We ran PBEsol at r2SCAN's lattice on the (H$_{i}$ + Ge$_{Ga}$) complex in wurtzite gallium nitride (charge 0, Cs symmetry) and found that its bond length r(H–Ge) in the defect centre is 1.675 Å.